C₆H₄Br₂S (#14), at 1 GPa; HSE06+D3 (remark: doubtful); electron band mass 3.22 m₀
barium hexafluorostannate (BaSnF₆) (#225); HSE; electron band mass 0.68 m₀
In3PAs2 (I-4m2); HSE; electron band mass 0.04 m₀
CsSrBi (#129), at 1 GPa; HSE; electron band mass 0.18 m₀
Hf2TiGeO8 (Cmmm); SG4; electron band mass 0.97 m₀
3R-silver aluminium oxide, +1.5% uniaxial strain along [11-20], other dimensions held; GGA-PBEsol; electron band mass 0.50 m₀
aluminium(II) oxide (AlO) (#44); TASK (remark: doubtful); electron band mass 0.64 m₀
Cs₂InH₅ (#123), +1% uniaxial strain along [110]; GGA-PBEsol; electron band mass 0.39 m₀
Ag₂TaPO₆ (#12); r²SCAN; electron band mass 0.57 m₀
LaTaN₂O (#69), +1.5% biaxial strain in the (001) plane, other dimensions held; GGA-PBEsol; electron band mass 0.34 m₀
C4O2Se4 (P21/c), on the lattice of C4O2S4; r2SCAN+D3(BJ); electron band mass 1.83 m₀
B3 magnesium selenide, +3.38% shear strain between [001] and [110]; PBEsol+D3; electron band mass 0.19 m₀
zinc telluride (ZnTe) (#181), -3% biaxial strain in the (10-10) plane; AM05; electron band mass 0.05 m₀ [experiment: unstrained ZnTe (F-43m): electron mass 0.12 m_e (weighted average over directions)]
SnSi₅ (#21); mBEEF; electron band mass 0.31 m₀
LiAgCuTaTe₄ (#16); GGA-PBEsol; electron band mass 0.92 m₀
Li₂AgAsI₆ (#148), at 4 GPa; HSE (remark: doubtful); electron band mass 0.39 m₀
C (C2/m), -1% uniaxial strain along [100]; HSE; electron band mass 0.42 m₀ [experiment: unstrained C (diamond, Fd-3m): electron mass 0.386 m_e (single crystal, conductivity, time-resolved cyclotron resonance)]
Pb₂Mn₂STe₃ (#12); r²SCAN (remark: not the ground state; doubtful); electron band mass 0.21 m₀
CsSbF4 (C2); DFT-LDA (remark: doubtful: it relaxed to a cell whose proportions differ from the given one's by over 8%); electron band mass 1.74 m₀
elpasolite cesium sodium scandium chloride, +2% biaxial strain in the (001) plane, other dimensions held; r²SCAN (remark: doubtful: the result may have an error that comes from the set-up or the analysis); electron band mass 3.39 m₀
tetrabromogermane (GeBr₄) (#15), at 8 GPa; HSE06+D3; electron band mass 0.97 m₀
14H-SiC (P3m1); r²SCAN; electron band mass 0.46 m₀ [experiment: SiC (α, wurtzite, P63mc): electron mass 0.6 m_e]
MgSiSe3 (C2/c); TASK; electron band mass 0.50 m₀
Ga₄Al₄Te₃SeS₄ (#156), -4.5% uniaxial strain along [11-20], other dimensions held; r2SCAN+D3(BJ); electron band mass 0.47 m₀